DFT-HSE06 predicts that Rh3Tl4Bi2 (I4/mcm) has a calculated band gap of 0.0 eV.

DFT-HSE06 gives BiAuCs2 (Cmcm) a calculated band gap of 1.5 eV.